RPBE predicts that a sheet of PtTeSe (remark: doubtful) has an electron affinity of 3.60 eV.
HSE06@PBE gives a sheet of Sb<sub>4</sub>S<sub>3</sub>Te<sub>3</sub> (space group Cm) (1-layer) (remark: doubtful) an electron affinity of 4.68 eV.
LAK predicts that a sheet of InSbSe<sub>3</sub> (remark: doubtful) has an electron affinity of 4.92 eV.
GGA-PBE gives the (0001) face of beta-Si<sub>3</sub>N<sub>4</sub> (7.3 Å thick film) an electron affinity of 3.90 eV. Measurements on Si3N4 (amorphous) find an electron affinity of 2.1 eV.
LAK gives the (100) face of Ag<sub>2</sub>Se (space group Cmcm) (4.5 Å thick film) an electron affinity of 3.51 eV.
RPBE gives the (100) face of Cd<sub>4</sub>HgTe<sub>5</sub> (space group I-4) (20.5 Å thick film) an electron affinity of 4.14 eV.
revTPSS predicts that the (010) face of In<sub>3</sub>AsSb<sub>2</sub> (space group Imm2) (13.5 Å thick film) has an electron affinity of 4.20 eV.
r²SCAN gives the (11-20) face of Si<sub>2</sub>CGe (space group P3m1) (3.4 Å thick film) an electron affinity of 4.52 eV.
GGA-PBEsol gives the (110) face of pyrite-type ZnSe<sub>2</sub> (space group Pa-3) (6.6 Å thick film) an electron affinity of 4.31 eV.
revPBE predicts that the (100) face of PbFCl-type ZrOS (10.7 Å thick film) has an electron affinity of 4.05 eV.
PBE0@PBE predicts that a sheet of SnGeSe2 (space group Pmc21) (3 layers) (remark: doubtful) has an electron affinity of 2.85 eV.
r²SCAN+D4 gives the (010) surface of Ga3AlN4 (space group C2/m) (6.0 Å film) an electron affinity of 4.76 eV.